First-principles data

formula; space group; theory; average volume per atom [Å³ per atom]
orthorhombic CaCdZn2O4; Amm2, #38; PBE; 15.5